First-principles data

At the r2SCAN ΔSCF on r2SCAN+rVV10 geometries level, an Al atom (bonded to 3 C, and to O of the surface) of intact adsorbed AlEt3 on hydroxyl-terminated α-Al₂O₃(0001) at a bridging OH coverage of 15.3 nm⁻² (surface concentration Γ = 0.73 nm⁻²) (remark: its lab check passed, but had no case like this; its calibration, in a metal, may not carry over) shows an Al 2p3/2 core-level binding energy (CLBE, from the surface's pre-adsorption vacuum level, aligned to one measured peak) of 76.64 eV.
At the r2SCAN ΔSCF on r2SCAN+rVV10 geometries level, a surface Al atom (bonded to 6 Ru and 4 Al, and to Cl of the adsorbate; level with the adsorbate-free surface's top heavy atom) beside reacted SiH3Cl (split into SiH (on Ru), 2 × H (on Ru) and Cl (on Al and Ru)) on clean RuAl(110) (surface concentration Γ = 1.00 nm⁻²) (remark: its lab check passed, but had no case like this; its calibration, in a metal, may not carry over; other products may be lower) shows an Al 2p3/2 core-level binding energy relative to E_F (calibrated against one experimental peak) of 72.63 eV.
At the PBEsol ΔSCF on r2SCAN+rVV10 geometries level, a surface Al atom (bonded to 3 N, and to F of the adsorbate; 0.2 Å above the adsorbate-free surface's top heavy atom) beside reacted NF3 (split into N (on N) and 3 × F (on Al)) on clean AlN(10-10) (surface concentration Γ = 1.08 nm⁻²) (remark: its lab check passed, but had no case like this; its calibration, in a metal, may not carry over; other products may be lower) shows an Al 2p3/2 core-level binding energy (CLBE, from the surface's pre-adsorption vacuum level, aligned to one measured peak) of 77.27 eV.
According to RPBE ΔSCF on r2SCAN+rVV10 geometries, a surface Al atom (bonded to 9 Al, and to Mo of the adsorbate; level with the adsorbate-free surface's top heavy atom) beside the adsorbed product of the step MoOCl4 → MoOCl3* + Cl* on bare Al(111) slab (surface concentration Γ = 0.91 nm⁻²) (remark: its lab check passed, but had no case like this; the product may have lower forms) has an Al 2p3/2 core-level binding energy relative to E_F (calibrated against one experimental peak) of 72.43 eV and a XPS chemical shift of Al 2p3/2 from the substrate component of -0.21 eV.
According to RPBE ΔSCF on r2SCAN+rVV10 geometries, a surface Al atom (bonded to 6 Ni and 4 Al, and to N of the adsorbate; level with the adsorbate-free surface's top heavy atom) beside intact adsorbed Co(CO)3(NO) on clean NiAl(110) (surface concentration Γ = 1.08 nm⁻²) (remark: its lab check passed, but had no case like this; its calibration, in a metal, may not carry over) has an Al 2p3/2 core-level binding energy relative to E_F (calibrated against one experimental peak) of 72.48 eV.
At the r2SCAN ΔSCF on r2SCAN+rVV10 geometries level, an Al atom (in C4H10AlO; bonded to O and C, and to 2 O of the surface) of reacted AlMe2(OiPr) (split into C4H10AlO (on Mo and O) and CH3 (on Mo)) on Mo(110), with half a layer of O in threefold hollows (2×1) (coverage 0.89 per nm²) (remark: its lab check passed, but had no case like this; its calibration, in a metal, may not carry over; other products may be lower) shows an Al 2p3/2 core-level binding energy relative to E_F (calibrated against one experimental peak) of 74.10 eV.
According to PBEsol ΔSCF on r2SCAN+rVV10 geometries, an Al atom (bonded to O and 2 C, and to O of the surface) of intact adsorbed AlMe2(OiPr) on α-cristobalite SiO2(101) with 4.9 single silanols per nm² (coverage 0.61 per nm²) (remark: its lab check passed, but had no case like this; its calibration, in a metal, may not carry over) has an Al 2p3/2 core-level binding energy (CLBE, from the surface's pre-adsorption vacuum level, aligned to one measured peak) of 78.78 eV.